Relaxed structures from a DFT study of interstitial C near the interface of SiO2 on 4H-SiC(1-100)

They can include metastable forms and reference structures, such as a clean host or a free molecule. Learned potentials proposed many of the starting structures, and made any amorphous part.

A periodic cell (C81H4O69Si112, charge -4), relaxed in r2SCAN:
266
Lattice="12.3112 0 0 0 10.0772 0 -0.1149 0.7693 25.09" pbc="T T T"
Si 4.489 5.278 0.247
Si 7.576 5.265 0.216
C 10.616 7.08 0.239
C 1.406 7.187 0.235
C 4.516 7.171 0.243
H 2.973 10.018 0.18
Si 10.659 5.18 0.294
Si 1.419 5.299 0.311
C 7.58 7.064 0.315
Si 6.026 2.684 1.129
Si 2.961 2.785 1.141
C 6.024 4.566 1.07
C 9.109 4.572 1.142
C 12.222 4.564 1.148
Si 6.116 7.733 1.116
Si 9.053 7.744 1.097
Si 12.164 7.77 1.134
Si 9.122 2.732 1.227
Si 12.218 2.674 1.164
C 2.963 4.674 1.203
Si 2.976 7.765 1.159
C 2.971 9.637 1.21
C 6.09 9.638 1.192
C 9.127 9.665 1.177
C 12.157 9.652 1.19
Si 1.422 0.202 2.045
Si 4.529 0.198 2.039
C 1.452 2.1 2.038
C 4.482 2.102 2.022
Si 7.601 0.193 2.088
Si 10.644 0.19 2.1
C 7.569 2.096 2.064
C 10.676 2.094 2.084
Si 6.056 5.233 2.887
Si 9.13 5.249 2.907
Si 12.215 5.221 2.934
C 2.977 7.145 2.941
C 6.048 7.125 2.931
C 9.156 7.137 2.924
C 12.205 7.118 2.911
Si 2.981 5.26 2.964
Si 1.446 2.72 3.829
Si 4.508 2.719 3.811
Si 7.591 2.722 3.828
Si 10.679 2.72 3.844
C 1.444 4.609 3.843
C 4.525 4.607 3.819
C 7.598 4.608 3.805
C 10.674 4.608 3.822
Si 7.608 7.742 3.805
Si 10.674 7.747 3.823
Si 1.437 7.758 3.816
Si 4.531 7.759 3.819
C 1.434 9.648 3.824
C 4.527 9.648 3.821
C 7.61 9.637 3.849
C 10.677 9.635 3.857
Si 2.988 0.194 4.711
Si 6.065 0.197 4.715
Si 9.147 0.192 4.74
Si 12.214 0.199 4.732
C 2.977 2.091 4.713
C 6.052 2.092 4.7
C 9.137 2.092 4.726
C 12.217 2.095 4.724
Si 1.453 5.237 5.619
Si 4.539 5.241 5.594
Si 7.617 5.239 5.586
Si 10.692 5.242 5.6
C 1.456 7.131 5.604
C 4.541 7.134 5.603
C 7.629 7.129 5.593
C 10.704 7.13 5.608
Si 2.985 2.716 6.484
Si 6.073 2.715 6.468
Si 9.154 2.716 6.5
Si 12.224 2.718 6.497
C 3.003 4.606 6.502
C 6.078 4.603 6.472
C 9.161 4.606 6.491
C 12.222 4.606 6.508
Si 3.002 7.76 6.497
Si 6.098 7.761 6.482
Si 9.163 7.762 6.497
Si 12.239 7.76 6.509
C 3.001 9.645 6.487
C 6.088 9.647 6.486
C 9.171 9.645 6.508
C 12.235 9.646 6.503
C 4.535 2.091 7.345
C 1.442 2.085 7.379
C 7.611 2.086 7.371
C 10.696 2.099 7.412
Si 1.464 10.257 7.384
Si 4.545 10.269 7.358
Si 7.633 10.259 7.38
Si 10.704 10.276 7.401
Si 6.094 5.242 8.237
Si 3.03 5.241 8.283
Si 9.187 5.246 8.266
Si 12.232 5.244 8.285
C 3.037 7.129 8.281
C 6.123 7.128 8.252
C 9.191 7.133 8.278
C 12.245 7.128 8.294
Si 1.451 2.707 9.143
Si 4.558 2.718 9.097
Si 7.629 2.717 9.135
C 7.631 4.609 9.109
Si 4.607 7.749 9.141
Si 1.488 7.763 9.143
C 4.575 9.633 9.134
Si 10.716 2.727 9.198
C 1.466 4.6 9.157
C 4.586 4.605 9.174
C 10.706 4.616 9.221
Si 7.653 7.769 9.151
Si 10.714 7.768 9.185
C 1.477 9.64 9.17
C 7.661 9.646 9.16
C 10.737 9.655 9.191
C 3.015 2.06 9.93
C 6.075 2.083 9.978
C 9.164 2.095 10.036
Si 3.029 10.245 10.024
Si 6.12 10.273 10.016
C 12.261 2.11 10.128
Si -0.029 10.284 10.11
Si 9.19 10.292 10.066
Si 1.479 5.25 10.914
Si 7.641 5.253 10.851
C 1.517 7.14 10.934
C 4.667 7.124 10.932
Si 4.643 5.231 10.979
Si 10.713 5.269 11.018
C 7.683 7.15 10.957
C 10.711 7.161 11.003
Si 3.022 2.709 11.62
Si 6.049 2.69 11.721
C 3.03 4.598 11.748
Si 9.194 2.694 11.799
C 9.12 4.573 11.779
Si 3.116 7.711 11.771
Si -0.032 7.78 11.812
C 3.083 9.576 11.808
C 6.137 9.682 11.787
Si -0.028 2.758 11.934
C 6.203 4.569 11.879
C -0.045 4.657 11.931
Si 6.174 7.818 11.856
Si 9.185 7.831 11.894
C -0.011 9.636 11.913
C 9.232 9.703 11.86
C 4.501 2.095 12.601
C 7.59 2.125 12.633
C 1.601 2.057 12.666
C 10.72 2.096 12.731
Si 1.58 10.238 12.692
Si 4.597 10.277 12.664
Si 7.65 10.344 12.663
Si 10.775 10.295 12.804
O 8.709 4.958 13.157
O 3.291 6.929 13.225
O -0.061 7.11 13.32
Si 3.004 5.34 13.443
Si 7.167 4.462 13.53
O 6.417 7.52 13.503
O 9.004 7.583 13.54
Si 0.104 5.511 13.598
H 10.651 2.488 13.755
O 7.305 2.852 13.9
O 2.118 2.547 13.978
Si 3.766 2.782 14.127
H 4.649 9.852 14.081
O 1.581 5.262 14.201
O 1.806 9.763 14.249
O 7.639 9.756 14.202
O 4.019 4.411 14.331
Si 7.694 8.131 14.37
O 10.908 9.879 14.4
O 11.428 5.068 14.798
O 6.733 5.137 14.906
O 4.242 2.065 15.477
O 2.924 7.729 15.675
Si 1.876 8.985 15.657
O 0.351 8.5 15.947
Si 11.307 9.406 15.898
O 7.724 7.883 15.979
O 11.167 3.058 16.439
Si 11.449 4.653 16.356
Si 6.244 5.114 16.439
O 5.172 6.336 16.533
O 10.089 8.629 16.57
O 11.66 0.586 16.849
Si 4.074 7.475 16.801
O 2.401 10.012 16.817
Si 4.324 2.79 16.916
O 5.644 3.698 16.953
O 3.137 3.879 17.097
O 0.584 4.91 17.096
O 10.249 5.414 17.087
O 4.75 8.954 17.083
O 7.557 5.21 17.335
Si 8.65 8.376 17.276
Si 11.886 2.027 17.46
O 1.145 2.408 17.597
Si 1.69 3.926 17.791
Si 3.732 10.066 17.761
O 4.281 1.513 17.927
Si 8.952 5.542 18.053
O 3.224 7.08 18.132
O 8.079 9.672 18.081
O 8.833 7.137 18.322
O 11.34 2.273 18.95
O 3.419 9.466 19.241
O 1.965 4.328 19.328
O 9.145 4.494 19.27
O 10.231 9.887 19.38
Si 3.537 7.855 19.526
O 8.376 1.891 19.627
Si 8.604 10.234 19.589
O 5.004 7.391 19.944
O 0.292 8.421 19.877
Si 8.87 3.278 20.357
Si 11.349 9.352 20.404
Si 11.569 2.197 20.558
O 2.533 7.388 20.668
Si 1.386 4.421 20.837
O 0.537 5.81 20.922
C 8.037 9.108 20.886
O 11.931 0.682 21.01
Si 0.951 7.388 20.979
O 6.607 9.11 21.017
O 0.458 3.133 21.066
O 10.222 2.837 21.158
Si 5.927 7.676 21.245
O 6.783 6.328 21.405
O 10.775 8.276 21.427
O 8.016 4.052 21.523
O 2.592 4.265 21.929
Si 7.869 5.507 22.268
O 9.202 6.438 22.302
O 8.535 9.153 22.273
O 0.764 7.911 22.485
Si 9.634 7.996 22.527
O 4.997 7.828 22.555
O 2.879 9.143 23.259
Si 2.76 4.539 23.519
Si 1.355 8.823 23.665
Si 4.403 8.802 23.675
O 0.65 10.302 23.681
O 5.092 10.287 23.654
O 7.416 5.315 23.808
O 4.106 5.408 23.825
O 7.598 0.937 23.896
O 10.428 0.908 23.866
O 1.445 5.431 23.892
O 10.463 8.234 23.924
H 10.624 5.467 23.995
Si 6.125 1.045 24.576
Si 11.897 1.057 24.573
Si 9.015 1.224 24.613
O 2.803 3.267 24.572
O 5.83 2.657 24.76
O 12.157 2.674 24.772
O 9.049 2.851 24.823

A periodic cell (C81H4O69Si112, charge -4), relaxed in r2SCAN:
266
Lattice="12.3112 0 0 0 10.0772 0 -0.1149 0.7693 25.09" pbc="T T T"
C 4.593 7.194 0.114
Si 7.621 5.205 0.178
Si 4.523 5.29 0.172
C 7.708 7.085 0.161
C 1.435 7.175 0.24
H 3.002 10.028 0.159
Si 1.446 5.29 0.303
Si 10.706 5.141 0.357
C 10.726 7.024 0.352
C 6.054 4.571 1.038
Si 6.167 7.772 1.028
Si 6.057 2.701 1.13
Si 2.998 2.786 1.123
C 9.128 4.542 1.144
Si 3.036 7.764 1.092
Si 9.152 7.778 1.1
C 6.125 9.667 1.135
Si 9.15 2.7 1.217
Si 12.254 2.651 1.164
C 12.274 4.53 1.166
C 3.009 4.679 1.168
Si 12.236 7.754 1.193
C 3.006 9.635 1.183
C 12.188 9.639 1.193
C 9.149 9.67 1.17
Si 1.463 0.192 2.032
Si 4.562 0.201 2.006
C 1.495 2.088 2.027
C 4.514 2.102 2.007
Si 7.625 0.192 2.073
Si 10.674 0.185 2.093
C 7.594 2.091 2.06
C 10.707 2.082 2.08
Si 6.096 5.227 2.85
C 6.123 7.121 2.837
Si 9.162 5.228 2.903
Si 12.264 5.204 2.94
Si 3.027 5.257 2.932
C 3.036 7.142 2.893
C 9.197 7.118 2.899
C 12.267 7.102 2.946
Si 1.488 2.709 3.816
Si 4.544 2.713 3.795
Si 7.624 2.714 3.819
Si 10.714 2.708 3.837
C 1.496 4.598 3.83
C 4.568 4.603 3.792
C 7.626 4.601 3.791
C 10.711 4.594 3.814
Si 1.5 7.748 3.808
Si 7.653 7.737 3.77
Si 10.717 7.732 3.815
Si 4.588 7.753 3.76
C 1.476 9.637 3.811
C 4.571 9.64 3.788
C 7.642 9.627 3.83
C 10.71 9.62 3.846
Si 3.032 0.184 4.691
Si 6.098 0.188 4.697
Si 9.181 0.182 4.725
Si 12.252 0.186 4.717
C 3.018 2.081 4.699
C 6.085 2.083 4.687
C 9.17 2.081 4.714
C 12.256 2.083 4.709
Si 1.494 5.225 5.605
Si 4.576 5.232 5.57
Si 7.646 5.228 5.57
Si 10.724 5.23 5.59
C 1.503 7.118 5.591
C 4.587 7.126 5.556
C 7.66 7.119 5.562
C 10.734 7.118 5.596
Si 3.02 2.705 6.469
Si 6.105 2.704 6.454
Si 9.185 2.705 6.486
Si 12.258 2.706 6.481
C 3.041 4.595 6.486
C 6.108 4.592 6.456
C 9.191 4.594 6.475
C 12.257 4.595 6.491
Si 3.045 7.749 6.472
Si 12.275 7.748 6.49
Si 6.132 7.751 6.457
Si 9.19 7.751 6.479
C 3.037 9.633 6.468
C 6.117 9.636 6.469
C 9.201 9.634 6.492
C 12.267 9.633 6.488
C 4.567 2.08 7.331
Si 4.575 10.259 7.343
C 1.476 2.073 7.363
C 7.642 2.073 7.355
C 10.729 2.088 7.397
Si 1.497 10.243 7.368
Si 7.662 10.246 7.363
Si 10.736 10.265 7.384
Si 6.117 5.229 8.22
Si 9.212 5.233 8.25
C 6.144 7.116 8.229
Si 3.058 5.228 8.267
Si 12.258 5.231 8.269
C 3.066 7.117 8.257
C 9.214 7.12 8.258
C 12.271 7.116 8.275
Si 1.477 2.694 9.129
Si 4.583 2.706 9.083
Si 7.655 2.703 9.118
C 1.49 4.588 9.143
C 7.654 4.595 9.089
Si 4.628 7.735 9.124
Si 1.513 7.75 9.123
Si 7.675 7.756 9.126
C 4.596 9.62 9.12
C 7.683 9.633 9.142
Si 10.743 2.714 9.184
C 4.609 4.592 9.161
C 10.731 4.604 9.206
Si 10.737 7.753 9.165
C 1.501 9.628 9.156
C 10.761 9.642 9.175
C 3.04 2.047 9.916
C 6.101 2.068 9.958
C 9.189 2.081 10.02
Si 3.049 10.232 10.014
Si 6.142 10.26 9.997
Si 9.211 10.279 10.047
C -0.025 2.098 10.114
Si -0.006 10.271 10.097
Si 7.657 5.237 10.83
Si 1.493 5.236 10.903
C 1.533 7.127 10.917
C 4.676 7.108 10.917
C 7.696 7.134 10.93
Si 4.656 5.214 10.965
Si 10.729 5.253 11.004
C 10.727 7.146 10.984
Si 3.038 2.696 11.605
Si 6.068 2.673 11.699
C 3.042 4.587 11.74
Si 9.212 2.678 11.784
C 9.134 4.557 11.764
Si 3.128 7.697 11.764
Si -0.018 7.766 11.795
Si 6.185 7.803 11.825
C 3.094 9.562 11.801
C 6.149 9.667 11.766
C 9.243 9.686 11.839
Si -0.011 2.742 11.923
C 6.219 4.55 11.852
C -0.034 4.643 11.927
Si 9.197 7.814 11.868
C 0 9.621 11.902
C 4.519 2.082 12.581
C 7.607 2.107 12.616
Si 7.662 10.326 12.645
C 1.618 2.037 12.654
C 10.736 2.076 12.719
Si 1.59 10.217 12.693
Si 4.611 10.263 12.65
Si 10.779 10.274 12.791
O 8.717 4.94 13.141
O 3.287 6.927 13.229
O -0.047 7.102 13.304
Si 3.004 5.333 13.438
Si 7.171 4.443 13.5
O 6.417 7.497 13.466
O 9.007 7.559 13.512
Si 0.104 5.506 13.598
H 10.664 2.47 13.743
O 7.316 2.835 13.881
O 2.137 2.531 13.962
Si 3.784 2.775 14.104
H 4.666 9.841 14.068
O 1.581 5.244 14.198
O 1.792 9.724 14.249
O 7.645 9.727 14.181
O 4.025 4.404 14.314
Si 7.691 8.1 14.333
O 10.865 9.84 14.387
O 6.691 5.126 14.849
O 11.413 5.107 14.807
O 4.264 2.076 15.458
Si 1.834 8.997 15.691
O 2.852 7.724 15.787
O 7.704 7.825 15.936
Si 11.242 9.396 15.899
O 0.301 8.52 15.972
O 11.102 3.075 16.406
Si 11.394 4.669 16.36
Si 6.18 5.169 16.373
O 5.159 6.423 16.434
O 10.024 8.631 16.604
O 11.553 0.594 16.833
Si 4.087 7.545 16.85
O 2.347 10.067 16.817
Si 4.265 2.84 16.881
O 5.548 3.792 16.945
O 3.015 3.859 17.021
O 4.719 9.061 17.019
O 0.512 4.911 17.13
O 10.195 5.414 17.118
O 7.506 5.245 17.245
Si 8.568 8.335 17.256
Si 11.767 2.031 17.452
O 1.016 2.402 17.663
Si 3.7 10.141 17.742
Si 1.613 3.905 17.798
O 4.241 1.592 17.911
Si 8.861 5.509 18.037
O 7.885 9.618 18.007
O 3.439 7.144 18.27
O 8.749 7.116 18.346
O 11.118 2.223 18.907
O 8.949 4.346 19.17
O 3.436 9.599 19.236
O 1.947 4.28 19.328
Si 3.733 8.023 19.64
O 9.778 9.806 19.581
Si 8.168 10.161 19.564
O 8.023 1.764 19.782
O 5.293 7.806 19.934
O 12.078 8.288 20.14
Si 8.637 3.223 20.348
Si 11.381 2.201 20.513
O 2.448 7.608 20.556
O 7.241 9.331 20.591
Si 10.931 9.365 20.638
Si 1.322 4.384 20.82
O 0.588 5.825 20.913
O 11.711 0.688 20.974
O 0.269 3.17 20.977
Si 0.901 7.425 20.976
O 10.007 2.789 21.11
O 6.917 6.577 21.352
Si 6.278 8.116 21.37
O 7.839 4.112 21.456
O 10.058 8.778 21.819
O 2.505 4.16 21.929
O 4.779 8.339 22.103
Si 7.891 5.6 22.192
O 9.372 6.317 22.207
O 0.722 7.917 22.49
Si 9.509 7.81 22.99
O 6.86 8.513 23.022
O 2.832 9.201 23.329
Si 2.749 4.515 23.495
Si 4.419 8.946 23.542
O 7.422 5.365 23.742
Si 1.324 8.821 23.673
O 0.623 10.3 23.658
O 4.973 10.495 23.663
O 7.588 1.008 23.82
O 4.098 5.41 23.755
C 7.99 8.269 23.831
O 10.433 0.867 23.858
O 1.448 5.42 23.884
O 10.792 8.014 24.018
H 10.635 5.453 24.05
Si 6.124 1.131 24.529
Si 11.895 1.04 24.572
Si 9.011 1.177 24.584
O 2.827 3.259 24.56
O 5.873 2.738 24.743
O 12.161 2.656 24.771
O 9.075 2.813 24.819

A periodic cell (C81H4O69Si112, charge -2), relaxed in r2SCAN:
266
Lattice="12.3112 0 0 0 10.0772 0 -0.1149 0.7693 25.09" pbc="T T T"
Si 7.627 5.192 0.18
Si 4.522 5.297 0.182
C 7.651 7.041 0.197
C 1.468 7.196 0.228
C 4.572 7.204 0.158
H 3.017 10.043 0.183
Si 1.457 5.309 0.308
C 10.778 6.971 0.329
Si 10.721 5.111 0.351
Si 9.2 7.847 0.943
Si 6.144 7.777 1.049
Si 3.012 2.798 1.141
C 9.134 4.52 1.127
C 6.058 4.589 1.053
Si 3.035 7.776 1.117
Si 6.061 2.719 1.151
Si 9.163 2.661 1.168
Si 12.294 2.671 1.176
C 12.3 4.543 1.184
C 3.017 4.692 1.186
Si 12.25 7.764 1.17
C 3.025 9.645 1.208
C 6.146 9.677 1.154
C 12.213 9.654 1.195
C 9.177 9.73 1.262
Si 1.476 0.204 2.041
Si 4.583 0.217 2.02
C 4.524 2.117 2.034
Si 7.65 0.218 2.086
Si 10.699 0.215 2.101
C 1.521 2.097 2.056
C 7.6 2.108 2.065
C 10.74 2.105 2.073
Si 6.103 5.243 2.861
Si 9.169 5.25 2.878
Si 12.271 5.221 2.941
Si 3.033 5.268 2.944
C 6.123 7.138 2.867
C 9.211 7.135 2.875
C 12.28 7.12 2.945
C 3.039 7.155 2.921
Si 1.502 2.721 3.823
Si 4.556 2.727 3.805
Si 7.638 2.73 3.808
Si 10.728 2.727 3.817
C 1.501 4.611 3.849
C 4.574 4.617 3.809
C 7.635 4.617 3.797
C 10.716 4.611 3.814
Si 7.681 7.748 3.757
Si 10.715 7.745 3.795
Si 1.499 7.762 3.817
Si 4.595 7.767 3.778
C 1.489 9.649 3.832
C 4.58 9.656 3.814
C 7.648 9.64 3.853
C 10.732 9.637 3.866
Si 3.036 0.199 4.696
Si 6.116 0.199 4.702
Si 9.19 0.195 4.717
Si 12.265 0.197 4.72
C 3.031 2.095 4.718
C 6.102 2.097 4.697
C 9.187 2.097 4.713
C 12.267 2.097 4.718
Si 1.496 5.24 5.611
Si 4.58 5.243 5.576
Si 7.652 5.246 5.565
Si 10.726 5.244 5.579
C 1.503 7.134 5.614
C 4.585 7.138 5.58
C 7.664 7.136 5.574
C 10.738 7.132 5.603
Si 3.032 2.718 6.474
Si 6.116 2.718 6.452
Si 9.198 2.719 6.477
Si 12.264 2.721 6.478
C 3.044 4.609 6.502
C 6.113 4.607 6.465
C 9.195 4.608 6.48
C 12.258 4.61 6.501
Si 3.049 7.755 6.48
Si 6.132 7.758 6.457
Si 9.2 7.756 6.472
Si 12.267 7.755 6.491
C 3.037 9.643 6.488
C 6.12 9.645 6.488
C 9.203 9.646 6.505
C 12.273 9.643 6.507
C 4.58 2.09 7.335
C 1.484 2.092 7.368
C 7.655 2.092 7.356
C 10.738 2.1 7.4
Si 1.496 10.273 7.374
Si 4.581 10.271 7.352
Si 7.663 10.274 7.365
Si 10.74 10.277 7.39
Si 6.118 5.235 8.225
C 6.14 7.128 8.243
Si 3.047 5.234 8.279
Si 9.202 5.239 8.251
Si 12.255 5.236 8.275
C 3.055 7.128 8.278
C 9.205 7.132 8.267
C 12.267 7.129 8.292
Si 1.479 2.707 9.128
Si 4.588 2.714 9.079
Si 7.658 2.716 9.116
C 7.651 4.604 9.099
Si 4.619 7.741 9.139
Si 7.671 7.757 9.146
C 4.59 9.625 9.129
C 7.675 9.642 9.15
Si 10.743 2.722 9.181
C 1.482 4.598 9.156
C 4.604 4.603 9.172
C 10.721 4.614 9.213
Si 1.506 7.752 9.153
Si 10.725 7.757 9.179
C 1.495 9.639 9.164
C 10.75 9.647 9.182
C 3.046 2.056 9.919
C 6.105 2.078 9.963
C 9.19 2.086 10.025
Si 3.054 10.235 10.009
Si 6.124 10.27 9.995
Si 9.211 10.28 10.047
C -0.023 2.106 10.117
Si -0.029 10.278 10.087
Si 7.647 5.241 10.841
Si 1.48 5.242 10.918
C 1.515 7.133 10.94
C 4.663 7.12 10.934
C 7.679 7.139 10.941
Si 4.646 5.226 10.978
Si 10.716 5.263 11.014
C 10.709 7.157 10.998
Si 3.032 2.705 11.613
Si 6.066 2.681 11.711
C 3.031 4.593 11.749
Si 9.207 2.689 11.792
C 9.121 4.565 11.773
Si 3.108 7.703 11.776
Si -0.034 7.768 11.815
Si 6.174 7.806 11.836
C 3.072 9.574 11.8
C 6.136 9.68 11.769
C 9.219 9.698 11.846
Si -0.02 2.759 11.93
C 6.208 4.554 11.861
C -0.049 4.654 11.934
Si 9.174 7.821 11.877
C -0.021 9.631 11.894
C 4.514 2.095 12.591
C 7.602 2.118 12.633
C 1.61 2.054 12.656
C 10.73 2.091 12.725
Si 1.569 10.225 12.698
Si 4.59 10.281 12.654
Si 7.647 10.329 12.679
Si 10.76 10.294 12.801
O 8.704 4.944 13.149
O 3.282 6.932 13.234
O 12.233 7.107 13.32
Si 7.16 4.449 13.518
Si 2.991 5.34 13.451
O 6.386 7.5 13.47
O 8.976 7.565 13.514
Si 0.08 5.509 13.619
H 10.659 2.485 13.748
O 7.311 2.837 13.888
O 2.124 2.529 13.958
Si 3.769 2.779 14.124
H 4.626 9.829 14.061
O 1.564 5.253 14.198
O 1.737 9.727 14.235
O 7.611 9.722 14.198
O 4.008 4.407 14.325
Si 7.661 8.091 14.349
O 10.83 9.829 14.377
O 11.391 5.085 14.813
O 6.671 5.123 14.865
O 4.22 2.074 15.48
O 2.815 7.734 15.739
Si 1.782 8.993 15.674
O 7.668 7.805 15.941
Si 11.203 9.39 15.901
O 0.257 8.505 15.955
O 11.058 3.062 16.431
Si 11.353 4.654 16.375
Si 6.138 5.159 16.386
O 5.111 6.413 16.426
O 9.982 8.625 16.596
O 11.526 0.586 16.823
Si 4.028 7.53 16.815
O 2.3 10.078 16.773
Si 4.216 2.833 16.911
O 5.503 3.781 16.95
O 4.66 9.038 17.047
O 2.972 3.853 17.067
O 0.468 4.905 17.142
O 10.139 5.405 17.103
O 7.445 5.251 17.277
Si 8.537 8.314 17.261
Si 11.726 2.014 17.475
O 0.973 2.395 17.686
Si 3.626 10.136 17.726
Si 1.559 3.902 17.835
O 4.193 1.569 17.926
Si 8.821 5.489 18.047
O 7.833 9.596 17.997
O 3.331 7.1 18.21
O 8.714 7.103 18.356
O 11.075 2.169 18.931
O 8.909 4.313 19.165
O 3.279 9.566 19.199
O 1.863 4.29 19.366
Si 8.12 10.149 19.544
Si 3.5 7.987 19.569
O 9.704 9.768 19.609
O 7.952 1.73 19.782
O 5.02 7.774 20.037
O 11.966 8.216 20.128
Si 8.584 3.193 20.348
Si 11.326 2.147 20.543
O 2.303 7.531 20.523
O 7.15 9.271 20.536
Si 10.855 9.31 20.669
Si 1.249 4.346 20.87
O 0.224 3.106 21.009
O 0.474 5.768 20.996
Si 0.763 7.37 20.998
O 11.644 10.705 20.996
O 9.943 2.749 21.111
Si 6.219 8.032 21.128
O 6.963 6.599 21.27
O 7.757 4.09 21.431
O 9.994 8.691 21.835
O 2.463 4.145 21.95
Si 7.861 5.565 22.171
O 9.355 6.214 22.218
O 0.666 7.974 22.469
O 5.368 8.317 22.46
Si 9.534 7.684 23.019
O 2.91 8.986 23.129
Si 2.742 4.52 23.508
Si 1.377 8.816 23.638
Si 4.449 8.932 23.613
O 7.353 5.419 23.713
O 0.777 10.338 23.702
O 4.911 10.5 23.738
O 10.547 1.009 23.845
O 7.516 1.102 23.777
O 4.088 5.429 23.76
O 1.452 5.439 23.894
C 8.033 8.238 23.873
O 10.913 7.828 23.974
H 10.658 5.326 24.081
O 8.983 9.341 24.262
Si 9.015 1.029 24.524
Si 6.106 1.173 24.541
Si 11.98 1.089 24.565
O 2.842 3.275 24.583
O -0.025 2.696 24.791
O 9.054 2.738 24.806
O 5.81 2.769 24.771
